DFT results

We ran DD-PBE0 on HSE06 geometries on C on Si's site next to interstitial C in 4H-SiC (P63mc) (4H polytype, charge -1, spin 1/2, on the quasi-cubic site of Si, about Cs symmetry, nucleus: C with 3 C at 1.43 to 1.58 Å, part of the defect, 1.43 Å from the atom with the most spin) and found that its isotropic ¹³C hyperfine coupling constant is -16.3 MHz, its ¹³C anisotropic hyperfine parameter b (A∥ = a + 2b) is -1.00 MHz and its Voronoi spin population of the atom is -0.004 electrons. When the N_C–Si_C complex in diamond (C) (charge 0, spin 1/2, about Cs symmetry, nucleus: C with 3 C at 1.48 to 1.49 Å, with the most spin) is calculated with HSE06 hybrid DFT, the isotropic ¹³C hyperfine coupling constant is 184 MHz, the ¹³C anisotropic hyperfine parameter b (A∥ = a + 2b) is 69.5 MHz, the Voronoi spin population of the atom is 0.584 electrons, the net s-electron spin within the atom's projector augmented-wave sphere is 0.037 electrons and the p contribution to the site's PAW-sphere spin magnetisation is 0.379 electrons. When C on N's site next to O on N's site in h-BN (P63/mmc) (at the measured lattice, charge +1, spin 1/2, about Cs symmetry, nucleus: C with 3 B at 1.49 to 1.52 Å, part of the defect and with the most spin) is calculated with PBEsol on HSE06 geometries, the isotropic ¹³C hyperfine coupling constant is 19.1 MHz, the ¹³C anisotropic hyperfine parameter b (A∥ = a + 2b) is 44.1 MHz and the Voronoi spin population of the atom is 0.487 electrons.